Simulation summary

Compound & Space group & Theory & Result & experiment \\
\hline
high-pressure orthorhombic iron tetraphosphide & - & r²SCAN & m*_DOS,e 1.262 m₀; electron effective mass in the lightest direction 0.45 m₀; electron effective mass in the heaviest direction 1.30 m₀; CB to CB+1 separation ΔE at the CBM k-point 0.12 eV; m*_DOS,h 1.821 m₀; minimum eigenvalue of the hole effective-mass tensor 0.732 m₀ & - \\
MgCdCl4 & R-3m & r²SCAN & m*_DOS,e 0.57 m₀; electron effective mass in the lightest direction 0.46 m₀; electron effective mass in the heaviest direction 1.02 m₀; CB to CB+1 separation ΔE at the CBM k-point 2.04 eV; valence-band density-of-states effective mass in r2SCAN 9.22 m₀; minimum eigenvalue of the hole effective-mass tensor 4.22 m₀ & - \\
Ba4CdZnAs4 & I222 & r2SCAN+rVV10 & m*_DOS,e 0.66 m₀; electron effective mass in the lightest direction 0.47 m₀; electron effective mass in the heaviest direction 1.51 m₀; CB to CB+1 separation ΔE at the CBM k-point 0.12 eV; m*_DOS,h 2.45 m₀; minimum eigenvalue of the hole effective-mass tensor 0.39 m₀ & - \\
TlYSe2 & P63/mmc & r2SCAN+rVV10 & m*_DOS,e 0.81 m₀; electron effective mass in the lightest direction 0.49 m₀; electron effective mass in the heaviest direction 0.55 m₀; CB to CB+1 separation ΔE at the CBM k-point 0.71 eV; m*_DOS,h 0.33 m₀; minimum eigenvalue of the hole effective-mass tensor 0.18 m₀ & - \\
β-copper iodide & P-3m1 & r²SCAN & m*_DOS,e 0.26 m₀; electron effective mass in the lightest direction 0.19 m₀; electron effective mass in the heaviest direction 0.32 m₀; CB to CB+1 separation ΔE at the CBM k-point 1.50 eV; m*_DOS,h 4.16 m₀; minimum eigenvalue of the hole effective-mass tensor 2.22 m₀ & CuI (F-43m): electron mass = 0.33 m_e, hole mass = 1.4 m_e (from emission band temperature shift, exciton-electron collision emission) \\
α-molybdenum(VI) oxide & - & r2SCAN+D4 & m*_DOS,e 2.62 m₀; minimum interband spacing to the next-higher band over near-edge electron states 0.00 eV; electron effective mass in the lightest direction 0.61 m₀; CB to CB+1 separation ΔE at the CBM k-point 0.01 eV; m*_DOS,h 3.84 m₀; minimum splitting between the top two valence bands near the VBM 0.00 eV & - \\
Ba2MnS3 & Pnma & r2SCAN+rVV10 & m*_DOS,e 0.62 m₀; electron effective mass in the lightest direction 0.49 m₀; electron effective mass in the heaviest direction 0.83 m₀; CB to CB+1 separation ΔE at the CBM k-point 0.41 eV; m*_DOS,h 4.33 m₀; minimum eigenvalue of the hole effective-mass tensor 2.93 m₀ & - \\
Sn3Te2I2 & R-3m & r2SCAN+rVV10 & m*_DOS,e 0.31 m₀; electron effective mass in the lightest direction 0.22 m₀; electron effective mass in the heaviest direction 1.03 m₀; CB to CB+1 separation ΔE at the CBM k-point 0.30 eV; m*_DOS,h 0.20 m₀; minimum eigenvalue of the hole effective-mass tensor 0.13 m₀ & - \\
BiSbO2I2 & Pmma & r2SCAN+D4 & m*_DOS,e 0.88 m₀; minimum interband spacing to the next-higher band over near-edge electron states 0.48 eV; electron effective mass in the lightest direction 0.21 m₀; CB to CB+1 separation ΔE at the CBM k-point 0.72 eV; m*_DOS,h 2.88 m₀; minimum splitting between the top two valence bands near the VBM 0.00 eV & - \\
Cs2MnVBr6 & Fm-3m & r2SCAN+U+rVV10 & m*_DOS,e 0.89 m₀; minimum interband spacing to the next-higher band over near-edge electron states 1.17 eV; electron effective mass in the lightest direction 0.69 m₀; electron effective mass in the heaviest direction 0.69 m₀; CB to CB+1 separation ΔE at the CBM k-point 1.41 eV; m*_DOS,h 9.04 m₀ & - \\
alpha-tellurium monoiodide & P-1 & r2SCAN+rVV10 & m*_DOS,e 0.30 m₀; electron effective mass in the lightest direction 0.24 m₀; electron effective mass in the heaviest direction 0.53 m₀; CB to CB+1 separation ΔE at the CBM k-point 0.34 eV; m*_DOS,h 3.31 m₀; minimum eigenvalue of the hole effective-mass tensor 0.91 m₀ & - \\
K2Pb2O3 & I213 & r²SCAN & m*_DOS,e 2.08 m₀; electron effective mass in the lightest direction 0.51 m₀; electron effective mass in the heaviest direction 0.51 m₀; CB to CB+1 separation ΔE at the CBM k-point 0.50 eV; m*_DOS,h 0.32 m₀; minimum eigenvalue of the hole effective-mass tensor 0.34 m₀ & - \\
MgZnTe2 & I-42d & r2SCAN+rVV10 & m*_DOS,e 0.16 m₀; electron effective mass in the lightest direction 0.17 m₀; electron effective mass in the heaviest direction 0.17 m₀; CB to CB+1 separation ΔE at the CBM k-point 0.35 eV; m*_DOS,h 1.66 m₀; minimum eigenvalue of the hole effective-mass tensor 0.68 m₀ & - \\
KCuBeSiSe4 & Ama2 & r2SCAN+rVV10 & m*_DOS,e 1.53 m₀; electron effective mass in the lightest direction 0.55 m₀; electron effective mass in the heaviest direction 3.73 m₀; CB to CB+1 separation ΔE at the CBM k-point 0.88 eV; m*_DOS,h 1.99 m₀; minimum eigenvalue of the hole effective-mass tensor 0.30 m₀ & - \\
LiSrAs & Pnma & r²SCAN & m*_DOS,e 0.65 m₀; electron effective mass in the lightest direction 0.23 m₀; electron effective mass in the heaviest direction 1.32 m₀; CB to CB+1 separation ΔE at the CBM k-point 0.50 eV; m*_DOS,h 0.57 m₀; minimum eigenvalue of the hole effective-mass tensor 0.29 m₀ & - \\
MoO2Br2 (molybdenum dibromide dioxide) & Cc & r2SCAN+rVV10 & m*_DOS,e 2.73 m₀; electron effective mass in the lightest direction 0.46 m₀; CB to CB+1 separation ΔE at the CBM k-point 0.20 eV; m*_DOS,h 4.61 m₀; minimum eigenvalue of the hole effective-mass tensor 0.73 m₀; hole effective mass in the heaviest direction 17.2 m₀ & - \\
2H-LiTaS2 & - & r²SCAN & m*_DOS,e 1.78 m₀; electron effective mass in the lightest direction 0.43 m₀; electron effective mass in the heaviest direction 0.62 m₀; CB to CB+1 separation ΔE at the CBM k-point 0.77 eV; m*_DOS,h 0.57 m₀; minimum eigenvalue of the hole effective-mass tensor 0.56 m₀ & - \\
InAl3Sb4 & I-42m & r2SCAN+rVV10 & m*_DOS,e 0.42 m₀; electron effective mass in the lightest direction 0.34 m₀; electron effective mass in the heaviest direction 0.37 m₀; CB to CB+1 separation ΔE at the CBM k-point 0.22 eV; m*_DOS,h 1.10 m₀; minimum eigenvalue of the hole effective-mass tensor 0.37 m₀ & - \\
SrBeO2 & Cmce & r²SCAN & m*_DOS,e 0.51 m₀; electron effective mass in the lightest direction 0.35 m₀; electron effective mass in the heaviest direction 0.71 m₀; CB to CB+1 separation ΔE at the CBM k-point 0.69 eV; m*_DOS,h 3.02 m₀; minimum eigenvalue of the hole effective-mass tensor 1.13 m₀ & - \\
HfZrSe2S4 & Pm & r2SCAN+D4 & m*_DOS,e 1.12 m₀; minimum interband spacing to the next-higher band over near-edge electron states 0.69 eV; electron effective mass in the lightest direction 0.10 m₀; electron effective mass in the heaviest direction 10.11 m₀; CB to CB+1 separation ΔE at the CBM k-point 0.85 eV; m*_DOS,h 4.26 m₀ & - \\
LiCrSe2 & R-3m & r²SCAN & m*_DOS,e 5.29 m₀; electron effective mass in the lightest direction 0.71 m₀; CB to CB+1 separation ΔE at the CBM k-point 0.72 eV; m*_DOS,h 3.81 m₀; minimum eigenvalue of the hole effective-mass tensor 1.47 m₀; hole effective mass in the heaviest direction 19.03 m₀ & - \\
Ge2SiH & R-3m & r2SCAN+rVV10 & m*_DOS,e 0.39 m₀; electron effective mass in the lightest direction 0.10 m₀; electron effective mass in the heaviest direction 11.97 m₀; CB to CB+1 separation ΔE at the CBM k-point 0.38 eV; m*_DOS,h 1.83 m₀; minimum eigenvalue of the hole effective-mass tensor 0.33 m₀ & - \\
Sb2OSeS & C2/m & r2SCAN+D4 & m*_DOS,e 0.76 m₀; minimum interband spacing to the next-higher band over near-edge electron states 0.37 eV; electron effective mass in the lightest direction 0.14 m₀; electron effective mass in the heaviest direction 2.98 m₀; CB to CB+1 separation ΔE at the CBM k-point 0.56 eV; m*_DOS,h 2.68 m₀ & - \\
BaCu2Se2 & Pnma & r2SCAN+rVV10 & m*_DOS,e 0.51 m₀; electron effective mass in the lightest direction 0.21 m₀; electron effective mass in the heaviest direction 1.73 m₀; CB to CB+1 separation ΔE at the CBM k-point 0.15 eV; m*_DOS,h 0.77 m₀; minimum eigenvalue of the hole effective-mass tensor 0.27 m₀ & - \\